Simulation summary

the gas-phase reaction GaCl2(NSi2H6) → GaCl2 + NSi2H6 (NSi2H6: disilylamido) was studied in PBE0-D3(BJ), where its Ga-N bond length to the leaving ligand in the reactant equals 1.809 Å, its sum of Wiberg-Mayer bond orders to the leaving ligand equals 0.92, its relaxed force constant of the bond that breaks equals 360 N/m, its Bader charge of the leaving ligand in the reactant equals -0.51 e and its unrelaxed electronic dissociation energy equals 388 kJ mol⁻¹.
Within r²SCAN, O vacancy with added H near the amorphous HfO2/amorphous SiO2 interface (1.2 Å into the amorphous HfO2 from interface 1) (remark: one site in one model; a metastable level in HSE06; the glass itself may hold the carrier; the same calculation in HSE06 missed its lab check) is found to have a +1/0 trap level above the valence band edge of amorphous HfO2 of 3.82 eV.
Within r2SCAN ΔSCF on r2SCAN+rVV10 geometries, a Ru atom (in C5H5Ru; bonded to 5 C, and to 3 Ir of the surface) of the adsorbed product of the step RuCp2 → Ru(C5H5)* + C5H5* on uncovered (111) face of iridium (coverage 0.98 per nm²) (remark: not checked against measurements; the product may have lower forms; less sure for a transition metal in a compound) is found to have a core-level Ru 3d5/2 binding-energy shift (relative to Ru bonded to 10 C in gaseous RuCp2, after adding the adsorbate-free surface's work function) of -0.49 eV, an initial-state part of the Ru 3d5/2 shift (relative to Ru bonded to 10 C in gaseous RuCp2, after adding the adsorbate-free surface's work function) of 2.79 eV and a final-state (screening) part of the Ru 3d5/2 shift (relative to Ru bonded to 10 C in gaseous RuCp2, after adding the adsorbate-free surface's work function) of -3.28 eV.
Within LAK on r2SCAN geometries, an O atom (bonded to 2 In and 2 Zn; 2.77 Å from the defect) at interstitial H (charge -1; as H on metal; nearest metals In at 1.8 Å, Zn at 2.3 Å, In at 2.8 Å, Zn at 3.0 Å and Zn at 3.1 Å) in amorphous In-Ga-Zn-O (In:Ga:Zn = 4:2:3) (remark: such values missed their lab check; a learned potential made the glass; usually not the lowest form at this charge; the sign means little, as η is near 1) is found to have an oxygen-17 quadrupolar coupling C_Q of 1.63 MHz.
Within B2GP-PLYP-D3(BJ)//ωB97X-D3(BJ), dissociative electron ionisation of isolated Rh(NO) (products: Rh, NO⁺, 2 e⁻) (remark: not checked against measurements; a ground state's spin is unsure; an atom's spin-orbit lowering may be too small) is found to have a thermodynamic energy threshold E_thr at 0 K of 12.63 eV.
Within ωB97M-V without VV10//ωB97X-D3(BJ), gaseous Al(hfac) (name: (hexafluoroacetylacetonato)aluminium) (remark: not checked against measurements) is found to have a mean static electronic polarizability ⟨α⟩ of 16.7 Å³.
The reaction O-H* + MoO2Cl2 → O-MoO2Cl* + HCl at a full inhibitor layer of pyridine (bound by pyridine → pyridine*; 2.1 per nm²) on a-SiO2 slab with 4.1 surface OH per nm² (1.45 nm² cell, gas at 10 Pa) was studied in transition-state theory on rev-vdW-DF2//r2SCAN+rVV10 (remark: not checked against measurements; one patch of a glass that a learned potential made; the slab has a lower form; with estimated vibrations), where its Arrhenius activation energy of the reaction from the adsorbed state at 400 °C equals 0.90 eV, its log10(k/s⁻¹) from the adsorbed state at 400 °C equals 6.5, its log10(k_−1/s⁻¹) for the reverse step at 400 °C equals 12.7 and its decadic logarithm of the reaction probability per incident molecule at 400 °C equals -4.7.
Within ωB97M-V//ωB97X-D3(BJ), the B(NH2)2⁺ + Cl + 2e⁻ channel in electron ionization of gaseous BCl(NH2)2 (remark: not checked against measurements) is found to have a thermodynamic energy threshold E_thr at 0 K of 11.04 eV.